Simulation summary

one adsorbed Sb atom on the bare (100) surface of TiN / r2SCAN+rVV10 / shortest interatomic distance to N at the equilibrium adsorption site (lowest in energy): 2.13 angstrom / had at the global-minimum site (zero at the clean surface's outermost atom): 2.00 angstrom / QTAIM (Bader) charge at the minimum-energy site: -0.26 e / abs(ms) of the adatom from Hirshfeld partitioning, lowest-energy adsorption site: 0.00 Bohr magnetons